Computed values

- MgCu2SiSe4 [I-42m]: PET-OMat-S (machine-learned potential) Hill-averaged shear modulus GH 24.62 GPa, Young's modulus (Voigt–Reuss–Hill average) 65.06 GPa, elastic stiffness c11 84.38 GPa, elastic stiffness c12 52.87 GPa, elastic stiffness c13 49.20 GPa, elastic stiffness c33 77.00 GPa
- Ga₂AlB₅N₈ [R3m]: GGA-PBEsol Hill-averaged shear modulus GH 171.2 GPa, Young's modulus (Voigt–Reuss–Hill average) 425.0 GPa, elastic stiffness c11 493.7 GPa, elastic stiffness c12 159.2 GPa
- WC-type ZrSe: r²SCAN Hill-averaged shear modulus GH 78.73 GPa, Young's modulus (Voigt–Reuss–Hill average) 195.4 GPa, elastic stiffness c11 188.3 GPa, elastic stiffness c12 77.31 GPa, elastic stiffness c13 91.52 GPa, elastic stiffness c33 248.1 GPa
- RhAg₆Au₂ [Immm]: PET-OMat-S (machine-learned potential) Hill-averaged shear modulus GH 27.38 GPa, Young's modulus (Voigt–Reuss–Hill average) 75.58 GPa, max. Γ phonon freq. (computed cell) 151.9 cm⁻¹, mixing energy relative to RhAu₈ and RhAg₈ in the I4/mmm structure -31.91 meV/atom, Poisson's ratio (Voigt–Reuss–Hill average) 0.380, longitudinal wave velocity of the polycrystalline aggregate 3.413 km s⁻¹
- BaIrAl₄ [Pmma]: PET-OMat-S (machine-learned potential) Hill-averaged shear modulus GH 45.39 GPa, Young's modulus (Voigt–Reuss–Hill average) 109.7 GPa, max. Γ phonon freq. (computed cell) 463.3 cm⁻¹, Poisson's ratio (Voigt–Reuss–Hill average) 0.208, longitudinal wave velocity of the polycrystalline aggregate 4.698 km s⁻¹, transverse elastic wave velocity in the polycrystal 2.852 km s⁻¹
- FrPbSb [C2/m]: PET-MAD-S 1.6 (machine-learned potential) Hill-averaged shear modulus GH 7.15 GPa, Young's modulus (Voigt–Reuss–Hill average) 18.14 GPa, Poisson's ratio (Voigt–Reuss–Hill average) 0.268, longitudinal wave velocity of the polycrystalline aggregate 1.837 km s⁻¹, transverse elastic wave velocity in the polycrystal 1.034 km s⁻¹, Debye temperature (elastic) 95.81 K
- Na2TaNbO6 [R3]: GGA-PBEsol Hill-averaged shear modulus GH 65.90 GPa, Young's modulus (Voigt–Reuss–Hill average) 168.4 GPa, max. Γ phonon freq. (computed cell) 919.9 cm⁻¹, mixing energy relative to NaTaO₃ and NaNbO₃ in the R3c structure 1.981 meV/atom, Poisson's ratio (Voigt–Reuss–Hill average) 0.278, longitudinal wave velocity of the polycrystalline aggregate 6.068 km s⁻¹
- VRh₂Ga [I4/mmm]: MACE-MPA-0 (machine-learned potential) Hill-averaged shear modulus GH 79.43 GPa, Young's modulus (Voigt–Reuss–Hill average) 210.2 GPa, elastic stiffness c11 264.6 GPa, elastic stiffness c12 153.3 GPa, elastic stiffness c13 167.7 GPa, elastic stiffness c33 279.4 GPa
- Cs2Ag4BrCl5 [Amm2]: SevenNet-l3i5 (machine-learned potential) Hill-averaged shear modulus GH 4.14 GPa, Young's modulus (Voigt–Reuss–Hill average) 10.68 GPa, max. Γ phonon freq. (computed cell) 221.4 cm⁻¹, mixing energy relative to CsAg₂Br₃ and CsAg₂Cl₃ in the Cmcm structure -1.966 meV/atom, Poisson's ratio (Voigt–Reuss–Hill average) 0.290, longitudinal wave velocity of the polycrystalline aggregate 1.902 km s⁻¹
- CaIr2In7 [I4/mmm]: MACE-MPA-0 (machine-learned potential) Hill-averaged shear modulus GH 26.47 GPa, Young's modulus (Voigt–Reuss–Hill average) 68.75 GPa, elastic stiffness c11 96.61 GPa, elastic stiffness c12 30.57 GPa, elastic stiffness c13 43.46 GPa, elastic stiffness c33 83.81 GPa
- K4NiPdTe4 [C2/m]: PET-OMat-S (machine-learned potential) Hill-averaged shear modulus GH 9.71 GPa, Young's modulus (Voigt–Reuss–Hill average) 25.53 GPa, max. Γ phonon freq. (computed cell) 230.8 cm⁻¹, mixing energy relative to K₂PdTe₂ and K₂NiTe₂ in the Immm structure -1.698 meV/atom, Poisson's ratio (Voigt–Reuss–Hill average) 0.315, longitudinal wave velocity of the polycrystalline aggregate 2.915 km s⁻¹
- NbCoGe [F-43m]: MACE-MPA-0 (machine-learned potential) Hill-averaged shear modulus GH 79.11 GPa, Young's modulus (Voigt–Reuss–Hill average) 208.9 GPa, elastic stiffness c11 293.3 GPa, elastic stiffness c12 144.6 GPa, elastic stiffness c44 82.45 GPa, Poisson's ratio (Voigt–Reuss–Hill average) 0.321